Computed values

| compound | space group | theory | result |
|---|---|---|---|
| C15H14F2O3S | P-1 | r2SCAN+rVV10 | formation energy -0.31 eV/atom |
| Ca₅Rh₂Sn | I4/mcm | r²SCAN | 3d-projected local density of states at the Fermi level per eV per calcium atom 0.19; 4d-projected local density of states at the Fermi level per eV per rhodium atom 0.41; 5s-projected local density of states at the Fermi level per eV per tin atom 0.015; 5p-projected local density of states at the Fermi level per eV per tin atom 0.15 |
| Na₂YAcF₈ | I-4m2 | r2SCAN shifted to the HSE06 gap | refractive index at 589 nm (E ⊥ c) 1.47; real part of the refractive index for E ∥ c at 589 nm 1.48 |
| Sr₂Ag₉In₃ | Cmcm | r²SCAN | 4d-projected local density of states at the Fermi level per eV per strontium atom 0.45; 4d-projected local density of states at the Fermi level per eV per silver atom 0.043; 5s-projected local density of states at the Fermi level per eV per indium atom 0.055; 5p-projected local density of states at the Fermi level per eV per indium atom 0.60 |